According to PBEsol, titanium(III) nitride (remark: doubtful) has a mean Fermi velocity ⟨v<sub>F</sub>⟩ of 7.327 10⁵ m/s.

At the PET-OMAD-S+D3(BJ) (machine-learned potential) level, monoclinic CuInCl<sub>4</sub> (P2/m, No. 10) shows a heat of formation of -0.90 eV per atom.